| formula | space group | system | functional | remark | defect formation energy [eV] |
|---|---|---|---|---|---|
| Zn3InFeO6 | R3m | neutral O vacancy (site 4 of 6), 33-atom cell, from the pure elements | DFT-PBEsol | not the ground state | 3.73 |
| Sr2NiGe | R3m | neutral Ni on the Ge site, 28-atom cell, from the pure elements | r2SCAN+rVV10 | - | 1.82 |